Simulation summary

N1 Ti1 (Fm-3m), ordered F-for-N substitution (1 per 8 N sites), neutral Ti8N7F cell of symmetry Fm-3m, in tension along [100], other stresses relaxed
functional: DFT (r2SCAN)
lateral strain normal to both the tensile axis and [010] at 15% elongation: -2.5 %
lateral strain normal to both the tensile axis and [010] at 17.5% elongation: -2.9 %

baddeleyite-type HfO2, defect pair of hafnium-site niobium and hafnium-site aluminum (NbHf–AlHf), charge +1, spin 1/2, about C1 symmetry, nucleus: O with 1 Al at 1.84 Å and 2 Hf at 2.04 to 2.14 Å, 2.65 Å from the atom with the most spin
functional: hybrid DFT (HSE06)
remark: a lower, rearranged state exists
p-orbital spin population in the atom's PAW sphere: 0.036 electrons

the reaction Co(CO)2* → Co(CO)* + CO* on Al/Co-terminated CoAl(110) precovered with 6.6 CO per nm², 0.91 nm² cell
functional: harmonic transition-state theory on RPBE//rev-vdW-DF2
remark: the program warned about an electronic state; the layer rearranges into a higher form than its reference, and a lower one may exist
log₁₀ of the forward rate constant k_f (s⁻¹) at 200 °C: 6.2
log₁₀ of the forward rate constant k_f (s⁻¹) at 300 °C: 7.5
log₁₀ of the forward rate constant k_f (s⁻¹) at 400 °C: 8.4

tetragonal O2 Si1 (P4_2/mnm), rutile structure, uniaxial tensile stress along [001]
functional: DFT-PBEsol
remark: the same calculation in r2SCAN missed its lab check; in r2SCAN an instability sets in before the peak
tensile σ_ideal (first true-stress peak): 63.0 GPa